Calculated properties

LiBSe2 (I-42d) (-0.5% uniaxial strain along [001]) was studied in DFT-PBEsol, where its onset of strong absorption (10 per μm) equals 3.713 eV, its reflectance at 589 nm equals 22.98 %, its refractive index at 589 nm equals 2.841, its extinction coefficient at 589 nm equals 0.000, its refractive index at 193 nm equals 2.280 and its extinction coefficient at 193 nm equals 2.312.